compound	space group	expt.	theory	remark	magnetic moment per atom [μ_B/atom]
triclinic Mn ferrite (MnFe₂O₄)	P-1	MnFe2O4 (spinel, Fd-3m): saturation moment per atom = 0.643 μB	r²SCAN+U	-	0.6
hexagonal zirconium(II) bromide (ZrBr₂)	P6₃/mmc	-	r²SCAN+rVV10	-	0.0
Ag2Se	Pn-3m	-	GGA-PBE	-	0.0
monoclinic Ca₂MgMoO₆	P2₁/c	-	r²SCANh	-	0.0
rhombohedral Si₂H₃ClF₄	R3m	-	optB86b-vdW	-	0.0
cubic CsRbS	F-43m	-	GGA-PBE	-	0.0
orthorhombic Zr₂OsPt	Amm2	-	r²SCAN	-	0.0
natalyite (NaVSi₂O₆)	-	-	r²SCAN	-	0.0
monoclinic CsFe₂O₃(OH)	P2₁	-	GGA-PBE	-	0.8
Ra2AcTaO6	Fm-3m	-	HSE06	-	0.0
rhombohedral Nb₂Be₁₅Ga₂	R-3m	-	r²SCAN	-	0.0
NaMg2InTe4	Pmn21	-	r²SCAN+rVV10	-	0.0
SrZnSb2	I4/mmm	-	r²SCAN	-	0.0
monoclinic EuAlH₅	P2₁	-	r²SCAN	-	1.0
aragonite-type AmBO₃	-	-	r²SCAN+rVV10	-	0.0
tetragonal Ar₂P₂S₅	I-4	-	r²SCAN+rVV10	-	0.0
tetragonal Cs₂CuFeO₄	I-4	-	r²SCAN+rVV10	-	0.4
hexagonal antimony(V) chloride (SbCl₅)	P6₃/mmc	-	PBE+D3	-	0.0
Sr3ZnPtO6	R-3c	-	r²SCAN	-	0.0
TmAgTe2	P-3m1	-	r²SCAN+rVV10	4f moments left out	0.0
orthorhombic Ba₃Zr₄O₁₁	Cmmm	-	r²SCAN	-	0.0
tetragonal NaInTe₂	I-42d	-	HSE06	-	0.0
CsMgFeTe3	Cmcm	-	r²SCAN+rVV10	-	0.0
orthorhombic BaCu₂Pd₄O₈	Cmmm	-	r²SCAN	-	0.0
orthorhombic Ca₂CdSb₂	Cmc2₁	-	r²SCAN	-	0.0
monoclinic Sc₂Ti₃Te₄	C2/m	-	GGA-PBEsol	-	0.0
orthorhombic Rb₂PtSe₂	Cmc2₁	-	r²SCAN+rVV10	-	0.0
orthorhombic Cs₂MgPd₂Se₄	Fmmm	-	HSEsol	-	0.0
hexagonal Sc₃CoAl₃Si₂	P-62m	-	GGA-PBE	-	0.0
rhombohedral CoTcSb₂O₆	R3	-	r²SCAN	-	0.0
hexagonal BaPd₃Pb₂	P6mm	-	r²SCAN	-	0.0
tetragonal CuFeF₆	P4₂nm	-	r²SCAN	-	0.4